Computed values

tetragonal Cs$_2$Hg$_6$Te$_7$ (P4$_2$nm) / r2SCAN+rVV10 / atomic volume 37.7 Å3/atom